Calculated properties

DFT (PBEsol) predicts that monoclinic Al₁₃Os₄ (C2/m) (under +3.6% shear between [001] and [010]) has a mean distance to the nearest neighbour of 2.538 Å, a shortest distance from Al to its first shell of neighbours of 2.466 Å and a longest distance from Al to its first shell of neighbours of 3.314 Å.

DFT (PBEsol) predicts that a sheet of SnTiO3 (on the lattice of SnHfO3) has a mean distance to the nearest neighbour of 2.036 Å, a height between the outermost atoms of 4.046 Å and a mean distance from the Ti site to its 6 nearest neighbours of 1.998 Å.

DFT (PBE) gives rhombohedral RuCo₃GeSi₃ (R3) (uniaxially strained by +1.6% along [112̄0], zero transverse strain) a mean distance to the nearest neighbour of 2.349 Å, a shortest distance from Ru to its first shell of neighbours of 2.424 Å and a longest distance from Ru to its first shell of neighbours of 2.891 Å.

DFT (PBEsol) gives ZrWO5 (Pmn21) (+3.6% biaxial strain in the (010) plane, other dimensions held) a mean distance to the nearest neighbour of 1.916 Å, a shortest distance from O to its first shell of neighbours of 1.778 Å and a longest distance from O to its first shell of neighbours of 2.114 Å.